We ran r²SCAN+rVV10 on Al (111)/rhombohedral trifluoride-type AlF₃ (011̄2) and found that its interface spacing is 1.78 angstrom.
When Ir (111)/monazite-type LaPO₄ (001) is calculated with r²SCAN+rVV10, the interface spacing is 2.02 angstrom.
We ran r²SCAN+rVV10 on Mo (110)/scheelite-type CaMoO₄ (001) and found that its interface spacing is 1.78 angstrom.
When In(101) on Zr-ended SrZrO3(010) (orthorhombic perovskite structure) is calculated with r²SCAN+rVV10, the interface spacing is 2.58 angstrom.
When Ni (111)/bixbyite-type Y₂O₃ (110) is calculated with r²SCAN+rVV10, the interface spacing is 2.21 angstrom.
We ran r²SCAN+rVV10 on Rh(001) on CaO(001) (rock salt structure) and found that its interface spacing is 2.46 angstrom.
When Pt (111)/scheelite-type SrMoO₄ (001) is calculated with r²SCAN+rVV10, the interface spacing is 2.17 angstrom.
We ran r²SCAN+rVV10 on Ru (0001)/SiO₂ (111) (α-cristobalite type) and found that its interface spacing is 2.00 angstrom.